With EAM (force field), we obtain for orthorhombic Fe5Co5PtNi in Imm2 (+1% (001) biaxial strain) a total energy per atom referenced to zero strain of 1.044 meV/atom and a mean in-plane stress σ_∥ (positive = tensile) of 1.487 GPa.
With MACE-MPA-0 (machine-learned potential), we obtain for tetragonal CSi7 in P-4m2 (uniaxial strain ∥ [110]: +3%) a total energy per atom referenced to zero strain of 3.302 meV/atom and a σ (uniaxial, tension positive) of 2.070 GPa.